Computed values

formula  symmetry  theory  remark  formation energy from the elements [eV atom⁻¹]
trigonal KLiHgF₆  P312  HSE  doubtful: it includes the strain energy of another functional's geometry  -1.7
Hf2ZrCoCu2Al3  Amm2  HSE  doubtful: it includes the strain energy of another functional's geometry  -0.4
monoclinic Ru₄Co₃Ir₅  C2  r2SCAN+rVV10  doubtful: it includes the strain energy of another functional's geometry  0.1
orthorhombic Ba₄SbAsH₂  Imma  GGA-PBEsol  -  -0.9
Hf5CuZn4  P4/mmm  vdW-DF3-opt2  doubtful: it includes the strain energy of another functional's geometry  -0.2
tetragonal ScGeO  P4/nmm  HSE  doubtful: it includes the strain energy of another functional's geometry  -2.2
monoclinic Sr₄AlGaTe₈  Pm  HSE  doubtful: it includes the strain energy of another functional's geometry  -1.2
monoclinic ordered ZrS₀.₂Se₁.₈  Cm  r2SCAN+rVV10  doubtful: it includes the strain energy of another functional's geometry  -1.6
tetragonal Mn₄Al₃  I4/mmm  r²SCAN  -  0.0
monoclinic Ba₂SnGeO₆  P2₁  HSE  -  -2.3
tetragonal YbFe₄Ge₂  P4₂/mnm  SevenNet-l3i5 (machine-learned potential)  -  -0.3
orthorhombic Mn₂Fe₃Co₆Ge  Immm  r²SCAN  -  -0.2
tetragonal Y₄Sc₃  I4/mmm  HSE  doubtful: it includes the strain energy of another functional's geometry  0.1
TiP2O6F2  P-3  r²SCAN  doubtful: it includes the strain energy of another functional's geometry  -2.8
Al3GaSb2As2  Cmm2  r²SCAN  -  -0.4
trigonal Pd₂Au₃CuSn₆  P3̄m1  HSE  doubtful: it includes the strain energy of another functional's geometry  -0.3